Computed values

With PBE0@PBE, we obtain for K2HgF2Cl2 in I4/mmm a calculated band gap of 3.82 eV. With r²SCAN, we obtain for K4ZnP2 in R-3m (+1% biaxial strain in the (0001) plane) a frequency of the lowest Γ-point optical mode (negative values denote imaginary frequencies) of 52.52 cm^-1, an average ε∞ of 4.243 and a polarization-averaged long-wavelength refractive index of 2.060. Calculations on O3-lithium titanium disulfide with PBE yield an average electron speed at the Fermi level of 3.166 10⁵ m/s, a polarization-averaged intraband plasma energy of 3.550 eV, a Drude plasma frequency for light polarized in the basal plane of 4.264 eV, a ħω_p,c of 1.196 eV, an orientationally averaged ρλ figure of merit of 14.09 10⁻¹⁶ Ω m² and a bulk resistivity × MFP, basal plane of 9.802 10⁻¹⁶ Ω m². With PBEsol, we obtain for CrNbN2 in R-3m (at 5 GPa) a net spin moment of 0.46 μB per atom. With PBE, we obtain for ordered Hf0.75Zr0.25N in R-3m ((10-10) in-plane biaxial strain of +1%) an out-of-plane strain ε⊥ for the (10-10) orientation of -0.737 %. With r2SCAN+D3(BJ), we obtain for Ga5AlN5P in P3m1 (under 8 GPa) a density of states within about 0.4 eV of the Fermi energy of 0.044 states/eV per atom. With PET-OMAD-S (machine-learned potential), we obtain for ordered Ta0.5Nb0.5W in F-43m (under 3 GPa) a frequency of the lowest Γ-point optical mode (negative values denote imaginary frequencies) of 149.4 cm^-1. Calculations on a sheet of SbVN2Cl2 (-1.6% biaxial strain in its plane) with LDA yield a density of states within about 0.2 eV of the Fermi energy of 0.404 states/eV per atom. Calculations on rutile (titania) ((100) in-plane biaxial strain of +3%) with rigid-ion Morse (force field) yield a strain-induced change in total energy of 22.77 meV atom⁻¹ and an average of the two in-plane principal stresses (tension taken as positive) of 11.19 GPa. Calculations on SiGe in Pmma (at 1.5 GPa) with GFN1-xTB (tight binding) yield a volume of 22.7 Å³/atom. Calculations on the scandium gallium aluminum nitride ScGa2Al3N6 in P3m1 with PBE (remark: without LO-TO splitting) yield a highest optical phonon frequency at Γ of 790 cm^-1. Calculations on the lead iron niobium oxide Pb2FeNb6O18 in R3 with PBE+U yield a largest local spin magnetic moment μ_spin of 3.700 μ_B. Calculations on the titanium niobium nitride TiNbN2 in C2/m (-1.5% uniaxial strain parallel to [010]) with PET-MAD-S 1.6 (machine-learned potential) yield a volume of 10.1 Å³/atom. Calculations on ZnAl2SiN4 in Pm with PBE yield a mh* (harmonic average over directions) of 0.960 m₀. Calculations on ordered GaP0.5As0.5 in Pmn21 with GFN1-xTB (tight binding) (remark: without LO-TO splitting) yield a highest optical phonon frequency at Γ of 321 cm^-1. With MACE-MPA-0 (machine-learned potential), we obtain for Ti3V3GeSi2 in P-62m a formation energy per atom of -0.57 eV/atom. Calculations on Cu3PS3 in R3c with PET-OMat-S (machine-learned potential) yield a GH of 20.83 GPa, an E_VRH of 54.27 GPa, a single-crystal elastic constant C11 of 92.35 GPa, a single-crystal elastic constant C12 of 47.04 GPa, a single-crystal elastic constant C13 of 27.52 GPa and a single-crystal elastic constant C33 of 51.14 GPa. Calculations on CaGe2 in P63mc (+3% biaxial strain in the (0001) plane) with PBE yield a volume of 25.1 Å³/atom. With rev-vdW-DF2, we obtain for ordered W0.75Mo0.25S1.25Se0.75 in Pm (under 4 GPa) a maximum first-shell W–neighbour separation r_max of 2.528 angstrom and a relative change in volume ΔV/V0 of -6.515 %. Calculations on SbAlNP in P3m1 (on the lattice of GaAlNP) with LDA yield a density of states within about 0.2 eV of the Fermi energy of 0.197 states/eV per atom. With PET-OMAD-S (machine-learned potential), we obtain for the scandium indium aluminum nitride ScInAlN3 in P3m1 ((0001) biaxial strain, ε∥ = +1%, ε⊥ = 0) a strain-induced change in total energy of 3.382 meV atom⁻¹ and an average of the two in-plane principal stresses (tension taken as positive) of 4.956 GPa. With PBE+D3(BJ), we obtain for the vanadium tungsten niobium sulfide VW2NbS8 in Pmm2 ((010) in-plane biaxial strain of -1.6%) a net spin moment of 0.08 μB per atom. With SevenNet-0 (machine-learned potential), we obtain for ordered Ge0.25Si0.75 in Pmn21 a frequency of the lowest Γ-point optical mode (negative values denote imaginary frequencies) of 98.02 cm^-1. With r²SCAN, we obtain for the cobalt nickel oxide CoNiO2 in P4/mmm (remark: not the ground state) a net spin moment of 1.20 μB per atom.